First-principles data

Task: estimate the PBEsol result for the 180° domain wall on (010) in polar orthorhombic (Pca21) ZrO2 (with the tetragonal pattern reversed and the polar layers shifted by half a cell, strained across the polar axis by 0% along a and +1.5% along b) (remark: not checked against measurements).
Answer: change in polarization across the wall (with oxygen staying in its cation tetrahedron) 103.7 μC/cm²